Ba2PdSn3 [Fmmm], V(Ba)^{0} (next to 4 Pd and 8 Sn), 24-site supercell, all Δμ = 0 relative to the elemental phases by DFT-PBEsol → E_f 3.5 eV
KGaSe2 (001) surface [C2/c], 5.4 Å thick by DFT-HSE06 → CBM depth below vacuum 2.4 eV
As2SeSBr2 [Pm] by DFT-PBEsol (remark: doubtful: it includes the strain energy of another functional's geometry) → excess enthalpy over a mechanical mixture of P21/m AsSBr and P21/m AsSeBr 1.761 meV/atom
ZrMoTiSe3Te3 [Cm] by DFT (LDA) → electronic DOS in a window of about ±0.4 eV centered on the Fermi energy 0.631 states/eV per atom
Ti4MnAu3 [P4/mmm], Ti(Au)^{0} (13-fold site), 32-atom supercell by DFT-PBEsol (remark: doubtful) → total spin magnetic moment of the cell 2.013 Bohr magnetons
SrI2 [R-3m], sheet, 3 layers by r²SCAN+D4 → calculated band-gap energy 4.4 eV
Pt6ZnSb [P4/mmm], C(i)^{0}, 32-atom supercell by DFT-r2SCAN → electronic DOS in a window of about ±0.4 eV centered on the Fermi energy 0.380 states/eV per atom
PbCd3S4 [Cm] by DFT-PBEsol → bulk modulus K 38 GPa
PdTl2Br2Cl4 [I4/mmm], (101) surface, 11.3 Å film by r²SCAN+rVV10 (remark: doubtful: it includes the strain energy of another functional's geometry) → specific surface energy 0.2 J/m²
Y3Pt2AgIn3 [P-62m] by r²SCAN+rVV10+SOC → electronic DOS in a window of about ±0.2 eV centered on the Fermi energy 0.434 states/eV per atom
GdTaO4 [P2/c], La substituting for Ta, 1 in 4 by DFT-PBEsol → substitution energy 4.4 eV
Al2NP [P-4m2], Ge(N), 1/8 substitution by DFT-HSE06 → electronic DOS in a window of about ±0.4 eV centered on the Fermi energy 0.087 states/eV per atom
CdZn2SeTe2 (100) surface [I-4m2], 4.3 Å thick by DFT-HSE06 → specific surface energy 0.2 J/m²
Li4Ti4Pt4Al3Ga [I4mm] by DFT-r2SCAN (remark: doubtful: the cell and its end members may not have kept one structure) → excess enthalpy over a mechanical mixture of P4/nmm LiTiPtGa and P4/nmm LiTiPtAl 1.033 meV/atom
KZn4P3 (11-20) surface [R-3m], 4.0 Å thick by DFT-PBEsol → calculated band-gap energy 1.7 eV
Ni2PdSi4 [Cm] by MACE-MPA-0 (machine-learned potential) → ΔEf -0.3 eV atom⁻¹